DFT results

formula & symmetry & theory & absorption cross section per unit volume of a small sphere in water from 400 to 700 nm [μm²/μm³] & absorption cross section per unit volume of a small sphere in water from 700 to 1350 nm [μm²/μm³] \\
\hline
Y$_4$PTe$_3$ & I4/mmm & r2SCAN+rVV10 & 14 & 23 \\